{"formula": "zinc-blende InP", "sg": "F-43m", "case": "Ti on In's site", "xc": "hybrid DFT (HSE06)", "remark": "this method missed its lab check on levels", "FWHM at 300 K of the luminescence from electron capture by a centre of charge +1 [eV]": 0.25}
{"formula": "silicon carbodiimide nitride (Si2CN4)", "sg": "Aea2, no. 41", "case": "Al_Si center", "xc": "hybrid DFT (HSE06)", "remark": "a lower state may be missing; not checked against measurements", "FWHM at 300 K of the luminescence from electron capture by a centre of charge 0 [eV]": 0.55}